Formula & Space group & Method & Result \\
\hline
CaLaAgAu & F-43m, No. 216 & DFT (r2SCAN) & density of states at the Fermi energy 0.73 per eV per atom \\
CaScPu$_{2}$O$_{8}$ & Pmmn, No. 59 & DFT (r2SCAN) & electron effective mass along a 14 m0; electron effective mass along the c axis 15 m0; electron effective mass along b 34 m0 \\
beta-Na$_{3}$AlH$_{6}$ & Fm-3m, No. 225 & DFT (r2SCAN) & bulk modulus B$_{0}$ 32 GPa \\
CaCu$_{2}$Zn$_{10}$ & Fmmm, No. 69 & DFT (r2SCAN) & second-order elastic constant C$_{44}$ 66.5 GPa; second-order elastic constant C$_{55}$ 21.8 GPa; second-order elastic constant C$_{66}$ 33.4 GPa \\